Calculated properties

Calculations on an O atom (bonded to 2 In, 1 Ga and 1 Zn; 2.95 Å from the defect) at interstitial H (charge -1; as a hydroxyl; nearest metals Zn at 2.2 Å, In at 2.4 Å, In at 2.6 Å, In at 2.7 Å and Ga at 3.0 Å) in In-Ga-Zn oxide (amorphous, 3:1:2 metal atomic ratio) with LAK on r2SCAN geometries (remark: such values missed their lab check; a learned potential made the glass; metals trap two of the electrons, and in HSE06 such forms are almost never as stable as charge +1) yield a ¹⁷O quadrupole coupling C_Q (eQV_zz/h) of 3.18 MHz.
Calculations on ytterbium-doped HfO2 in the polar Pca2_1 phase, Yb on 12.5% of cation sites with compensating V_O on 3.12% of O sites (unstressed, disorder represented by a single Hf28Yb4O62 quasirandom cell) with DFT-PBEsol (remark: not checked against measurements; 4f levels left out) yield a calculated band gap Eg (counting any defect levels) of 3.8 eV.
Calculations on the reaction Si-N + HF → Si-F + H-N of one molecule with one Si-N bond in H-containing amorphous SiBCN (8 at.% H, simulated as Si28B24N54C8H10) (for one 1.8 Å bond between the attacked Si (bound to 3 N, 1 C) and the leaving N (bound to 3 Si, at 100° and 107° to the bond), selected for a low-energy transition state) with r2SCAN+rVV10 (remark: this method missed its lab check on reaction energies; the glass is a bond-switching model; this glass's gap and easiest reactions may be those of defects; the attacked bond doesn't fully break) yield a reaction Gibbs energy at 25 °C and 1 bar partial pressure of each gas of -0.46 eV, a reaction Gibbs energy at 400 °C and 1 bar partial pressure of each gas of 0.12 eV and a reaction Gibbs energy at 900 °C and 1 bar partial pressure of each gas of 0.88 eV.
Calculations on randomly placed Si vacancies in TaSi2 in P6222 (3.2 per 100 lattice sites, or 5% of the Si sites, atoms at rest, averaged over directions) with r2SCAN + Kubo-Greenwood on PBEsol geometries (remark: not checked against measurements) yield a residual (zero-temperature) resistivity of 107 μΩ·cm and a ρ_res/c (c = defect concentration) of 34 μΩ cm per % of sites.